H_i in zirconium silicate (space group I4_1/amd, No. 141) (total magnetic moment 1 μB for q = 0 and 0 μB for q = -1, metastable configuration at q = 0) was studied in HSE (remark: one charge is never the lowest (negative U); one vibration describes it poorly; such values missed their lab check), where its Huang Rhys factor (charge 0, from the geometry of charge -1) equals 40, its effective phonon energy (charge 0, along the 0/-1 configuration coordinate) equals 44 meV, its Huang Rhys factor (charge -1, from the geometry of charge 0) equals 42, its effective phonon energy (charge -1, along the 0/-1 configuration coordinate) equals 54 meV and its emission width at 0 K (hole capture at charge -1) equals 0.67 eV.
An O atom (bonded to 2 In and 2 Zn at 2.03 to 2.20 Å) in amorphous 5:1:6 indium-gallium-zinc oxide (no defects, quench #6) was studied in LAK on r²SCAN geometries (remark: such values missed their lab check; a learned potential made the glass), where its quadrupole coupling C_Q of ¹⁷O equals -1.03 MHz.
A Hf atom (bonded to 5 O at 1.94 to 2.16 Å; 2.3 Å from the defect's centre; 1.1 Å into the orthorhombic Hf0.5Zr0.5O2 from the interface) at an O vacancy (charge 0; 0.6 Å into the amorphous SiO2 from the interface) in a stack of amorphous SiO2 with an orthorhombic Hf0.5Zr0.5O2(100) overlayer was studied in HSE (remark: one small model of the interface; the alloy is an ordered stand-in; includes a wider rearrangement of the stack), where its intrinsic-atomic-orbital (IAO) charge of Hf (ground state) equals 1.60 e.
Within PBE0-D3(BJ)//ωB97X-D3(BJ), gaseous AsH2(NiPr2) (name: (diisopropylamino)arsine) (remark: not checked against measurements) is found to have a vertical ionization energy of 7.70 eV.
the Si–Si bond-breaking reaction of NH4⁺/F⁻ with SiF3-SiH3, a cluster model for silicon, in water (3 extra explicit H2O, [preassociated etchant] = 1 M, associative mechanism) was studied in r²SCAN-D4/SMD//B3LYP-D4 (remark: this method missed its lab check; no saddle was found, so a constrained structure stands in for it), where its Gibbs energy of the first transition state relative to the separated reactants (Si-F forms, 25 °C) equals 26.5 kJ/mol.
A Ru atom (bonded to 2 O of the surface) of the adsorbed product of the step O-H* + O-Ru(C5H5)* → (O)2Ru* + CpH (earlier: RuCp2 binds at O-H and loses Cp as CpH) on am-SiO2 with a surface OH concentration of 4.1 per nm² (0.69 nm⁻² coverage) was studied in PBEsol ΔSCF on r²SCAN+rVV10 geometries (remark: its lab check passed, but had no case like this; one small patch, and a learned potential made the glass; the surface is metastable, as it has a lower form; its calibration, in a metal, may not carry over; the product may have lower forms; less sure, as electrons probably drifted into a level that the hole pulls down; about the mean of a spin-split line; functionals disagree widely; less sure for a transition metal in a compound), where its core-level Ru 3d5/2 binding energy (from the vacuum level of the adsorbate-free surface, calibrated to one measured line) equals 288.67 eV.
a tetragonal PbZr0.5Ti0.5O3(001) film (space group P4mm) between two short-circuited SrO-terminated SrVO3(001) electrodes (17 cation planes thick, ending in (Zr,Ti)O2, ordered alloy, cubic perovskite SrVO3 strained to fit the film, abrupt single-domain model, at the interface that the polarization points toward) was studied in r²SCAN+rVV10 (remark: not checked against measurements), where its distance from the film's outermost cations to the electrode's first plane equals 2.05 Å, its buckling of the electrode's first plane equals 0.37 Å, its Bader charge of the nearer half of the electrode equals -0.48 e/nm², its mean Bader charge of the film's outermost O equals -1.32 e and its greatest height of the film's O beyond its outermost cations equals -0.23 Å.
Within harmonic transition-state theory on r²SCAN+rVV10//rev-vdW-DF2, the reaction HCOOH* → HCOO* + H* on Ru(10-15) precovered with 1.2 chd per nm² (1.69 nm² cell, chd: 1,3-cyclohexadiene) (remark: the same calculation in rev-vdW-DF2 missed its lab check on clean surfaces' barriers) is found to have a log10 of the forward rate constant in s⁻¹ (200 °C) of 10.8, a log10 of the forward rate constant in s⁻¹ (300 °C) of 11.3, a log10 of the forward rate constant in s⁻¹ (400 °C) of 11.7 and a log10 of the backward rate constant in s⁻¹ (300 °C, per site at unit coverages) of -1.3.
Within r²SCAN, Re at the Mo(110)/N-terminated wurtzite AlN(000-1) coincidence interface (substitution at the most compressed Mo site, coverage one solute per 0.84 nm², 6 and 5 surface cells matched, relative rotation 19.5°, AlN strained 1.4% and -0.6%) (remark: not checked against measurements; an idealized interface, with no sites tried inside the AlN) is found to have a segregation energy from a substitutional site in bulk Mo (negative if bound) of 0.40 eV.
a lone Co adatom on the Cr-alloyed Cu(100) surface, with Cr in 25% of top-layer sites was studied in transition-state theory on RPBE with PBEsol's prefactor (remark: not checked against measurements; the search for paths was incomplete; the added element's arrangement is assumed; the prefactor is assumed, and may be tenfold off), where its rate per path of exchange with a surface atom (25 °C) equals 4.4 s⁻¹, its rate per path of exchange with a surface atom (100 °C) equals 1100 s⁻¹, its rate per path of exchange with a surface atom (250 °C) equals 600000 s⁻¹ and its rate per path of exchange with a surface atom (400 °C) equals 1.9e+07 s⁻¹.
The reaction Hf* + F* + SiI4(g) → HfI* + SiFI3(g) at a top Hf atom (originally bonded to 6 F) on a-HfOF2 (cell area 1.39 nm²) was studied in ωB97M-V//r²SCAN+rVV10 (remark: not checked against measurements; one site of one small amorphous model), where its reaction energy of the ligand's uptake equals -0.14 eV.
The band of the bend of OH bonded to Hf and Si (one mode per cell) at the reacting site before the step O-H* + O-HfCl3* → (O)2HfCl2* + HCl (earlier: HfCl4 binds at O-H and loses Cl as HCl) on Si(100)-(2×1) surface made up of H–Si–Si–OH dimers with all OH groups on one side of the row (simulation cell of 1.2 nm²) was studied in GGA-PBEsol, where its harmonic wavenumber equals 944 cm-1.
Within RPBE//r²SCAN+rVV10, the reaction HF(g) → F(surface) + 1/2 H2(g) on (100) face of cubic TaN carrying 7.8 adsorbed fluorine atoms per nm², with no adsorbates beforehand (cell area 0.77 nm²) (remark: not checked against measurements; r2SCAN+rVV10's magnetism here may be an artefact; the starting surface has a lower form) is found to have a mean reaction energy (from zero up to this coverage) of -1.46 eV.
CH3(ads) → CH2(ads) + H(ads) on NbSi2(10-12) (Si termination, Si precoverage 11.7 nm⁻²) (A = 1.53 nm²) was studied in harmonic transition-state theory on rev-vdW-DF2 (remark: this method missed its lab check on clean surfaces' barriers; the layer has a lower arrangement that the search missed), where its log10 of the forward rate constant in s⁻¹ (200 °C) equals -4.2, its log10 of the forward rate constant in s⁻¹ (300 °C) equals -1.2, its log10 of the forward rate constant in s⁻¹ (400 °C) equals 1.0 and its log10 of the backward rate constant in s⁻¹ (300 °C, per site at unit coverages) equals -1.9.
Within HISS, V_Sc in bixbyite scandia (Sc sublattice position coordinated by 6 O atoms, mean separation 2.12 Å, total spin magnetization 1 μB (charge state -2), 0 μB (charge state -3)) (remark: one charge is never the lowest (negative U); such values missed their lab check) is found to have an emission width at 0 K (electron capture at charge -2) of 0.68 eV.
OH adsorbed on fluorinated wurtzite ZnO(0001), with 5.6 bridging F per nm² (coverage 0.92 per nm², intact) was studied in RPBE-D3//r²SCAN+rVV10 (remark: not checked against measurements; a self-trapped state could be lower; the gap nearly closes, so it's sensitive to the cell and method; the slab has an unscreened polarization field), where its adsorption energy (negative if bound) equals -1.86 eV.
Within r²SCAN+rVV10, tetragonal (P42/nmc) Hf0.5Zr0.5O2 with Ta on 12.5% of the cation sites and N on 6.25% of the anion sites (stress-free, one quasi-random Hf14Zr14Ta4O60N4 cell) is found to have an effective coordination number of Ta of 5.4, a mean bond length of Ta of 2.007 Å, an effective coordination number of Hf of 6.6, a mean bond length of Hf of 2.135 Å, an effective coordination number of Zr of 6.6 and a mean bond length of Zr of 2.150 Å.
Within r²SCAN with a full core hole, an O atom (neighbours Ga at 1.88 Å (which has 4 O), In at 2.04 Å (4 O), In at 2.19 Å (4 O); 3.09 Å from the defect) at an O vacancy (charge +2; the missing O was bonded to 1 In, 1 Ga and 1 Zn; nearest metals In at 2.4 Å, Zn at 2.5 Å, Ga at 3.0 Å, Ga at 3.4 Å and Zn at 3.8 Å) in a-InGaZnO4 at a low density of 4.75 g/cm³ (convolved with a 1 eV broadening function, energies calibrated on the observed peak of ZnO) (remark: such values missed their lab check; a learned potential made the glass; includes a lasting rearrangement of the glass) is found to have an onset of the O K-edge absorption (where the cross-section reaches 0.25 Mb) of 531.02 eV, a centroid of the O K-edge absorption (over 528 to 548 eV) of 538.13 eV, a peak energy of the O K-edge absorption (1st of 2 peaks) of 533.9 eV and a peak energy of the O K-edge absorption (2nd of 2 peaks) of 540.7 eV.
Within HSE, Ti on Hf's site next to a vacancy of O in monoclinic HfO2 (space group P21/c) (in its lowest form at each charge) (remark: not checked against measurements) is found to have a transition level above valence band (+1/0) of 4.17 eV, a pressure coefficient of the transition level's height above the valence band (+1/0) of -2 meV/GPa and a pressure coefficient of the transition level's depth below the conduction band (+1/0) of 2 meV/GPa.
Within PW6B95-D3(BJ)//ωB97X-D3(BJ), the reactant complex of the gas-phase abstraction Pt(CH3)2(cod) + Br → Pt(cyclo[CH2CH2CHCHCH2CHCHCH])(CH3)2 + HBr (doublet; cod: 1,5-cyclooctadiene) (remark: not checked against measurements) is found to have an enthalpy at 298 K relative to the separated reactants of -104.4 kJ/mol.
Within r²SCAN, an O atom (bonded to 1 In and 3 Zn; 3.82 Å from the defect) at an O vacancy (charge +2; the missing O was bonded to 4 Zn; nearest metals Zn at 1.9 Å, Zn at 2.0 Å, Zn at 2.1 Å, Zn at 2.9 Å and Zn at 3.3 Å) in amorphous In-Zn oxide (In:Zn = 1:5) (remark: not checked against measurements; a learned potential made the glass; without the cell's charged background, about 0.2 eV higher per unit of positive charge; with the core hole its sign may differ) is found to have an initial-state O 1s binding-energy shift (relative to its element's mean in the defect-free film) of -0.33 eV and an initial-state O 1s binding-energy shift (relative to the same atom without the defect) of -0.09 eV.
the gas-phase dissociative ionization e⁻ + Te(NH2)(NHtBu) → Te(NHtBu)⁺ + NH2 + 2 e⁻ was studied in B2GP-PLYP-D3(BJ)//ωB97X-D3(BJ) (remark: not checked against measurements; a ground state's spin is unsure), where its thermochemical threshold energy at 0 K equals 9.61 eV.
a ferroelectric o-phase (Pca21) ZrO2 (001) layer between two grounded Mo (110) contacts (8 cation planes thick, bcc Mo strained to fit the film, abrupt single-domain model, polarization counted from cubic fluorite, with 1 O removed for each outermost cation at its top interface, polarized toward the top interface) was studied in PBEsol with a finer k-mesh on r²SCAN+rVV10 geometries (remark: the same calculation in HSE06 missed its lab check), where its electron barrier (interface that the polarization points away from) equals 1.09 eV, its electron barrier (interface that the polarization points toward) equals 0.36 eV, its hole barrier (interface that the polarization points away from) equals 2.76 eV and its hole barrier (interface that the polarization points toward) equals 3.49 eV.
Within r²SCAN, an O atom (bonded to 1 In and 2 Ga; 3.81 Å from the defect) at interstitial H (charge -1; as a hydroxyl; nearest metals Ga at 2.3 Å, Ga at 2.5 Å, In at 2.5 Å, In at 3.2 Å and In at 3.2 Å) in amorphous InGaO_x (In/Ga = 1/1) (remark: not checked against measurements; a learned potential made the glass; metals trap two of the electrons, and in HSE06 such forms are almost never as stable as charge +1; includes a lasting rearrangement of the glass; without the cell's charged background, about 0.2 eV higher per unit of positive charge; with the core hole its sign may differ) is found to have an initial-state O 1s binding-energy shift (relative to its element's mean in the defect-free film) of -0.02 eV and an initial-state O 1s binding-energy shift (relative to the same atom without the defect) of 0.04 eV.
The reaction GeH4(g) → GeH3* + H* (dissociative adsorption) at two neighbouring top atoms (bare Si and bare Si) on 4H-SiC(0001), otherwise H-terminated (surface supercell of 0.98 nm²) was studied in HSE06-D3(BJ)//r²SCAN+rVV10 (remark: not checked against measurements; its electronic state is in doubt), where its reaction energy (from the separated reactants to the product, at the best site found) equals -3.53 eV.
An O atom (bonded to 1 Ga and 2 Zn; 3.14 Å from the defect) at interstitial H (charge +1; as a hydroxyl; nearest metals Zn at 2.4 Å, Zn at 2.4 Å, Zn at 2.6 Å, Ga at 2.7 Å and Zn at 2.7 Å) in amorphous GaZnO_x (Ga/Zn = 1/1) was studied in HSE06 on r²SCAN geometries (remark: such values missed their lab check; a learned potential made the glass; includes a lasting rearrangement of the glass), where its quadrupole coupling C_Q of ¹⁷O equals 4.32 MHz.
Within r²SCAN on HSE06 geometries, Co_Al in wurtzite aluminum nitride (space group P6_3mc, No. 186) (charge 0, spin 2, about Cs symmetry, nucleus: Al with 4 N at 1.88 to 1.90 Å, 3.09 Å from the atom with the most spin) is found to have a quadrupole coupling eQVzz/h of ²⁷Al of 1.81 MHz and a net spin on the atom (in its Voronoi cell) of 0.008 electrons.
The Cd_Ga–F_N center in wurtzite gallium nitride (charge 0, spin 1/2, about C1 symmetry, nucleus: N with 3 Ga at 1.89 to 1.91 Å and 1 Cd at 2.16 Å, 3.82 Å from the atom with the most spin) was studied in HSE (remark: this charge is never the stable one), where its net p spin on the atom (in its PAW sphere) equals 0.023 electrons.
Within r²SCAN, vacant N site near the boundary between Al2O3 and Al0.25Ga0.75N(0001) (Al2O3/Al0.25Ga0.75N interface 1, gallium-polar (0001) orientation of the Al0.25Ga0.75N, 1.5 Å into the Al0.25Ga0.75N) (remark: one site in one model; one charge is only metastable; the defect moves or rebonds away from this site; the same calculation in HSE06 missed its lab check) is found to have a transition level above valence band of Al0.25Ga0.75N (+1/0) of 3.55 eV and a transition level above valence band of Al0.25Ga0.75N (+1/-1) of 3.16 eV.
acid hydrolysis of the Ti–O bond in the TiO2 cluster model Ti(OH)3-OTi(OH)3 by aqueous H3O⁺ (+1 explicit H2O, [etchant] = 1 M, hydrolytic route) was studied in ωB97M-V/SMD//B3LYP-D4 (remark: this method missed its lab check; the metal has fewer neighbors than in many solids, so may react far more easily than its film; the metal may hold too few waters; with so few waters the barrier may be far off; ωB97M-V's barriers on metals are below measured ones; forms with a further bridge, which can be much lower, were left out), where its Gibbs energy barrier at 25 °C (largest rise from the reactants or any minimum reached first) equals 51.7 kJ/mol and its log10 of the Eyring rate per bond in s⁻¹ (25 °C, 1 mol/L of etchant) equals 3.7.
Within BEEF-vdW on rescaled rev-vdW-DF2 geometries, inward boron diffusion at PtSi(011) (Si-terminated) (b < a < c setting, B coverage 1.3 nm⁻², lowest-energy site ≤ 2.37 Å deep → lowest-energy site 2.37–4.73 Å deep) (remark: not checked against measurements; a host atom moved far off its site) is found to have an overall barrier (without zero-point energy) of 1.35 eV.
An O atom (bonded to 4 In at 2.10 to 2.31 Å) in amorphous In-Ga oxide (In:Ga = 2:1) (defect-free, quenched sample 5) was studied in LAK on r²SCAN geometries (remark: such values missed their lab check; a learned potential made the glass; the sign means little, as η is near 1), where its quadrupole coupling C_Q of ¹⁷O equals -2.27 MHz.